Computed values

| Formula | Case | Theory | Remark | Result |
|---|---|---|---|---|
| Si(100)(2×1)-F, one F atop each dimer atom | etch step F2(g) → F (on a further Ge and a further Si) + F (on a further Si), with the surface's Ge-Si parted (the first reaction of F2 near the Si-Ge back bond of (*Ge)SiF3; once the site has reacted with 2 F2; Ge in place of three of the site's Si neighbours), surface area of 1.18 nm² per cell | HSE06-D3(BJ)//r²SCAN+rVV10 | not checked against measurements | binding energy of the reactant on the surface before reaction (negative if bound) -0.05 eV; reaction energy referenced to the separated reactants -5.62 eV |
| amorphous SiO2 with 4.1 OH/nm² | reaction O-H* + SiMe3(NMe2) → O-SiMe3* + HNMe2 (first ligand exchange), A = 1.45 nm² per surface cell | ωB97M-V//r²SCAN+rVV10 | not checked against measurements; one patch of a glass that a learned potential made | pre-reaction adsorption energy, negative when bound -0.95 eV; reaction energy ΔE, separated reactants → separated products -1.00 eV; energy of the separated products relative to the separated reactants, at the best site found -1.06 eV; reaction energy excluding product desorption (separated reactants to adsorbed products) -1.54 eV; ΔE_des of the gaseous product 0.54 eV |
| clean (001) surface of silicon with 2×1 periodicity | reaction SbH3(g) → SbH2* + H* (dissociative adsorption; SbH2 goes to the Si atom and H to the Ge atom) at the two atoms of one dimer (bare Si and bare Ge), A = 2.36 nm² per surface cell | HSE06-D3(BJ)//r²SCAN+rVV10 | not checked against measurements | pre-reaction adsorption energy, negative when bound -1.24 eV; energy of reaction, from isolated reactants to product -2.38 eV |
| β-Si3N4(0001) with 6.0 NH2 and 6.0 NH per nm² | etch step (*N)2(*NH)SiF + H2(g) → (*N)2SiHF···*NH2 (H2 adding across the Si-N back bond (to *NH)), 1.50 nm² cell | ωB97M-V//r²SCAN+rVV10 | not checked against measurements | binding energy of the reactant on the surface before reaction (negative if bound) -0.04 eV; reaction energy referenced to the separated reactants 1.79 eV |